Simulation summary

Crystal & System & Method & Remark & log10 of the first-order rate constant in s⁻¹ for reaction of the adsorbed reactant at 25 °C & log10 of the first-order rate constant in s⁻¹ for reaction of the adsorbed reactant at 250 °C & log10 of the first-order rate constant in s⁻¹ for reaction of the adsorbed reactant at 600 °C \\
\hline
amorphous SiO2 surface with an OH density of 4.1 nm⁻² & etch step (*O)SiF3 + HCl(g) + H2O(g) → *OH + H2O(g) + SiClF3(g) (HCl breaking the last Si-O back bond, with H2O as the proton's relay; once the site has reacted with 2 HF), at a site where one Si atom starts bonded to F at 1.56, F at 1.57, F at 1.57, O at 1.60 Å, 1.45 nm² cell & transition-state theory on ωB97M-V//r2SCAN+rVV10 & r2SCAN+rVV10 missed its lab check on barriers; one patch of a glass that a learned potential made; one site of one small amorphous model; the products lie above the transition state; the surface is metastable, as it has a lower form & -4.9 & 2.3 & 6.1 \\